Simulation summary

compound & system & theory & net rise of the SiF over the first 101.49 fs [Å] \\
\hline
hydrogen-terminated silicon (110) surface (one H per topmost atom) after replacing 4.8 hydrogen atoms per square nanometer with fluorine & recoil ejection of SiF from the surface, kick along the outward normal to the group SiF as a whole, which has 3 Si-Si bonds to the surface and whose Si lies 1.29 Å below the highest atom, 1.25 nm² cell at 0 K, one trajectory after a recoil of 9.502 eV & r²SCAN molecular dynamics & 3.51 \\